r²SCAN run on a Si vacancy with added 2 H near the interface of amorphous SiO2 on amorphous InGaZnO4, 1.8 Å into the amorphous SiO2 from interface 1 (remark: one site in one model; includes a wider rearrangement of the stack; not checked against measurements) finished: binding energy (positive if bound) relative to 2 separate atoms of interstitial H 4.1 Å into the amorphous SiO2, Fermi level at the VBM of amorphous InGaZnO4 = 1.93 eV, interstitial-H binding energy (positive if bound) relative to 2 separate H_i 4.1 Å into amorphous SiO2, Fermi energy at the a-InGaZnO4 gap center = 3.12 eV